PBEsol run on Cs2AuBr (space group Cmcm) finished: heat of formation = -1.05 eV per atom